DFT results

| crystal | symmetry | theory | result |
|---|---|---|---|
| La₅NSn₂Te | P4/mmm | r2SCAN+rVV10 | net magnetization 0.04 μB/atom |
| Mg(SCN)₂·4H₂O | P2₁/c | r2SCAN+rVV10 | calculated minimum direct energy gap 4.59 eV |
| AgCl₆Cs₂Ir | Fm-3m | r2SCAN+rVV10 | volume per atom 25.9 Å^3/atom |
| Cr₆P₄U | Pmmn | r²SCAN | U 6d projected DOS at the Fermi level (states/eV per U atom) 0.26; U 5f projected DOS at the Fermi level (states/eV per U atom) 1.28; Cr 3d projected DOS at the Fermi level (states/eV per Cr atom) 0.52; P 3p projected DOS at the Fermi level (states/eV per P atom) 0.081 |
| Au₂BiCa₃ | P-3m1 | r²SCAN | gold 5d occupation number per atom 9.9; occupied Au 5d band center relative to the Fermi level -4.64 eV; bismuth 6s occupation number per atom 1.8; occupied Bi 6s band center relative to the Fermi level -11.08 eV; bismuth 6p occupation number per atom 4.8; occupied Bi 6p band center relative to the Fermi level -2.36 eV |
| C7H5BrO2 | P21/c | r2SCAN+rVV10 | volume per atom 10.5 Å^3/atom |
| Hf5Ga3B | P63/mcm | r²SCAN | real relative permittivity (n² − k²) at 633 nm 1.0; imaginary part of the dielectric function at 633 nm 22 |
| AgCu₃ | P-1 | r²SCAN | lightness (L*) 86; a* value 2; CIELAB b* 10; CIE 1976 a,b chroma 10 |